Calculated properties

According to r2SCAN meta-GGA, Y3RhPt2Zn2In in No. 38 has an interband ε2 (3 eV) of 13 and an interband ε2 (5 eV) of 7.3.
At the r2SCAN meta-GGA level, Mg2Ni12P7 in No. 147 shows an interband ε2 (3 eV) of 11 and an interband ε2 (5 eV) of 6.9.
According to r2SCAN meta-GGA, ErPtSi in No. 62 has an interband ε2 (0.5 eV) of 36, an interband ε2 (0.75 eV) of 24, an interband ε2 (1 eV) of 18, an interband ε2 (1.25 eV) of 16, an interband ε2 (1.5 eV) of 20 and an interband ε2 (2 eV) of 14.
At the r2SCAN meta-GGA level, Lu2MgGe2 in No. 127 shows an interband ε2 (3 eV) of 15 and an interband ε2 (5 eV) of 9.1.
According to r2SCAN meta-GGA, Rh4ZnSi2 in P4/mmm has an interband ε2 (0.5 eV) of 19, an interband ε2 (0.75 eV) of 15, an interband ε2 (1 eV) of 16, an interband ε2 (1.25 eV) of 16, an interband ε2 (1.5 eV) of 17 and an interband ε2 (2 eV) of 15.
According to r2SCAN meta-GGA, Sr2Mg5In5 in Pmmm has an interband ε2 (3 eV) of 9.4 and an interband ε2 (5 eV) of 2.4.
According to r2SCAN meta-GGA, Ni3Cu2 in No. 166 has an interband ε2 (0.5 eV) of 114, an interband ε2 (0.75 eV) of 62, an interband ε2 (1 eV) of 44, an interband ε2 (1.25 eV) of 34, an interband ε2 (1.5 eV) of 25 and an interband ε2 (2 eV) of 18.
At the r2SCAN meta-GGA level, Sc4ZrCo5 in No. 123 shows an interband ε2 (0.5 eV) of 25, an interband ε2 (0.75 eV) of 19, an interband ε2 (1 eV) of 16, an interband ε2 (1.25 eV) of 14, an interband ε2 (1.5 eV) of 14 and an interband ε2 (2 eV) of 15.
According to r2SCAN meta-GGA, MgAgGa2 in P4/mmm has an interband ε2 (0.5 eV) of 43, an interband ε2 (0.75 eV) of 28, an interband ε2 (1 eV) of 16, an interband ε2 (1.25 eV) of 14, an interband ε2 (1.5 eV) of 23 and an interband ε2 (2 eV) of 22.
According to r2SCAN meta-GGA, Sc3PdCu8 in No. 156 has an interband ε2 (0.5 eV) of 102, an interband ε2 (0.75 eV) of 72, an interband ε2 (1 eV) of 42, an interband ε2 (1.25 eV) of 29, an interband ε2 (1.5 eV) of 18 and an interband ε2 (2 eV) of 16.
At the r2SCAN meta-GGA level, La4PdPt3 in Pmm2 shows an interband ε2 (0.5 eV) of 33, an interband ε2 (0.75 eV) of 20, an interband ε2 (1 eV) of 13, an interband ε2 (1.25 eV) of 10, an interband ε2 (1.5 eV) of 10 and an interband ε2 (2 eV) of 13.
At the r2SCAN meta-GGA level, CaMgAu2Zn2 in No. 164 shows an interband ε2 (0.5 eV) of 47, an interband ε2 (0.75 eV) of 22, an interband ε2 (1 eV) of 22, an interband ε2 (1.25 eV) of 19, an interband ε2 (1.5 eV) of 14 and an interband ε2 (2 eV) of 10.
At the r2SCAN meta-GGA level, Mg2NbRh5B2 in No. 127 shows an interband ε2 (0.5 eV) of 59, an interband ε2 (0.75 eV) of 38, an interband ε2 (1 eV) of 29, an interband ε2 (1.25 eV) of 23, an interband ε2 (1.5 eV) of 20 and an interband ε2 (2 eV) of 19.
At the r2SCAN meta-GGA level, Sr2Pt6GaB in R-3m shows an interband ε2 (0.5 eV) of 33, an interband ε2 (0.75 eV) of 17, an interband ε2 (1 eV) of 16, an interband ε2 (1.25 eV) of 26, an interband ε2 (1.5 eV) of 30 and an interband ε2 (2 eV) of 22.
According to r2SCAN meta-GGA, Ta2Nb2Mn in No. 139 has an interband ε2 (0.5 eV) of 56, an interband ε2 (0.75 eV) of 46, an interband ε2 (1 eV) of 38, an interband ε2 (1.25 eV) of 31, an interband ε2 (1.5 eV) of 30 and an interband ε2 (2 eV) of 28.
According to r2SCAN meta-GGA, MgAuZnGa in No. 160 has an interband ε2 (3 eV) of 14 and an interband ε2 (5 eV) of 3.5.
According to r2SCAN meta-GGA, Y2IrSi2 in No. 127 has an interband ε2 (0.5 eV) of 32, an interband ε2 (0.75 eV) of 28, an interband ε2 (1 eV) of 14, an interband ε2 (1.25 eV) of 11, an interband ε2 (1.5 eV) of 10 and an interband ε2 (2 eV) of 13.
According to r2SCAN meta-GGA, LaAg12 in I4/mmm has an interband ε2 (3 eV) of 3.4 and an interband ε2 (5 eV) of 4.4.
At the r2SCAN meta-GGA level, VW3Cr2B4 in No. 38 shows an interband ε2 (0.5 eV) of 92, an interband ε2 (0.75 eV) of 75, an interband ε2 (1 eV) of 54, an interband ε2 (1.25 eV) of 42, an interband ε2 (1.5 eV) of 28 and an interband ε2 (2 eV) of 20.
At the r2SCAN meta-GGA level, SrPtZnGa2 in No. 119 shows an interband ε2 (3 eV) of 7.0 and an interband ε2 (5 eV) of 5.9.
At the r2SCAN meta-GGA level, Y3Zn3Ge2 in Cmcm shows an interband ε2 (3 eV) of 11 and an interband ε2 (5 eV) of 9.0.
At the r2SCAN meta-GGA level, Mg2NiZn in No. 44 shows an interband ε2 (3 eV) of 15 and an interband ε2 (5 eV) of 3.9.
At the r2SCAN meta-GGA level, SrPdAgSb2 in No. 129 shows an interband ε2 (3 eV) of 10 and an interband ε2 (5 eV) of 7.6.
According to r2SCAN meta-GGA, Ba2Pt6AlP in No. 166 has an interband ε2 (0.5 eV) of 64, an interband ε2 (0.75 eV) of 44, an interband ε2 (1 eV) of 23, an interband ε2 (1.25 eV) of 18, an interband ε2 (1.5 eV) of 14 and an interband ε2 (2 eV) of 16.